| Compound | Case | Theory | Remark | Result |
|---|---|---|---|---|
| non-crystalline In–Ga–Zn oxide with [In]:[Ga]:[Zn] = 3:1:1 | In atom (bonded to 4 O; 3.07 Å from the defect) at an O vacancy with one H 3.6 Å away (charge -1; as H on metal; the missing O was bonded to 3 In; the metals nearest to the vacant site are Ga at 1.7 Å, In at 1.7 Å, In at 2.3 Å, In at 3.1 Å and In at 3.1 Å) | HSE06 on r2SCAN geometries | such values missed their lab check, which had only other elements; a learned potential made the glass; it may ionize in a larger cell; metals trap two of the electrons, and in HSE06 such forms are almost never as stable as charge +1 | ¹¹⁵In nuclear quadrupole coupling constant (C_Q) 274 MHz |
| amorphous In-Ga-Zn oxide (In:Ga:Zn = 4:1:1) | In atom (bonded to 4 O at 2.00 to 2.10 Å), defect-free, quenched sample 7 | r2SCAN | such values missed their lab check, which had only other elements; a learned potential made the glass | ¹¹⁵In nuclear quadrupole coupling constant (C_Q) 201 MHz; EFG asymmetry parameter η 0.62 |